PBEsol gives the Al_Mo substitutional defect at the (114) symmetric [1-10]-tilt grain boundary in C11b MoSi2 (one impurity atom per 0.81 nm²) (remark: not checked against measurements) a segregation energy from a substitutional site in bulk MoSi2 (negative if bound) (most stable site) of -1.35 eV.
RPBE gives Cu substituting for Mo at the coincidence interface of tetragonal MoSi2(110) with Ta-terminated WC-type TaN(0001) (1 solute per 0.71 nm², 4:9 surface unit cell match, twist angle 0.1°, TaN strain 2.8% and 2.5%) (remark: not checked against measurements; an idealized interface, with no sites tried inside the TaN) a segregation energy from a substitutional site in bulk MoSi2 (negative if bound) (most stable site) of -2.11 eV.